According to RPBE//r²SCAN+rVV10, the etch step (*O)2TiF2 + HF(g) + H2O(g) → (*O)TiF3 + *OH + H2O(g) (HF breaking the Ti-O back bond, with H2O as the proton's relay; once the site has reacted with 1 HF; Ti in place of the reacting Si atom; the site also has a dative bond to *OH) on α-cristobalite SiO2(101) slab terminated by 4.9 single Si–OH groups per nm² of surface (cell area 1.63 nm²) (remark: r2SCAN+rVV10 missed its lab check on barriers) has an Ea (from the adsorbed state) of 0.44 eV, a transition-state energy minus the sum of the isolated reactant energies of -0.03 eV, a transition-state energy relative to the adsorbed products of 0.32 eV and an effective barrier (largest energy rise from an earlier to a later state along the pathway, including desorption) of 0.44 eV.

At the r²SCAN+rVV10 level, the reaction AsH3(g) → AsH2* + H* (dissociative adsorption; AsH2 goes to the Si atom and H to the Ge atom) at neighbouring atoms of two dimers in one row (bare Si and bare Ge) on clean Si(001)-(2×1) (2.36 nm² supercell) (remark: this method missed its lab check on barriers; a state with two lone dangling bonds may have a lower, spin-polarized form) shows an Ea from the adsorbed state of 0.37 eV, a ΔE‡ measured from the infinitely separated reactants of -0.61 eV and a reverse reaction barrier of 1.33 eV.

At the r²SCAN+rVV10 level, the reaction Si-H* + HfCp(OMe)3 → Si-OMe* + HfH(C5H5)(OMe)2 (HfCp(OMe)3 = (cyclopentadienyl)trimethoxohafnium) on Si(100)-(2×1):H with one H per dimer atom (surface cell area 1.18 nm²) (remark: this method missed its lab check on barriers; the saddle covers only part of the step) shows an activation barrier relative to the adsorbed state of 0.67 eV and a transition-state level, with the zero of energy at the separated reactants of 0.13 eV.

According to r²SCAN+rVV10, the reaction O-H* + MoCl5 → O-MoCl4* + HCl on β-Si3N4(0001) with surface group densities of 6.0 nm⁻² (OH) and 6.0 nm⁻² (NH) (surface cell area 1.50 nm²) (remark: this method missed its lab check on barriers; a higher saddle may lie on the way; includes a surface proton's move; the slab has a lower form) has an activation barrier relative to the adsorbed state of 1.68 eV.

At the r²SCAN+rVV10 level, the reaction Ge-H* + InMe3 → Ge-InMe2* + CH4 (ligand exchange on a hydrogen-ended surface) on H-terminated Ge(100)-(2×1) with one H per dimer atom (1.28 nm² supercell) (remark: not checked against measurements) shows an Ea from the adsorbed state of 0.84 eV, a ΔE‡ measured from the infinitely separated reactants of 0.27 eV, a barrier for the back reaction of the adsorbed products of 1.93 eV and an overall reaction barrier, maximum energy rise from any state to a subsequent state, including product desorption of 0.84 eV.